Within r²SCAN+rVV10, AsCsS3 in Cmce is found to have a formation enthalpy of -0.66 eV atom⁻¹.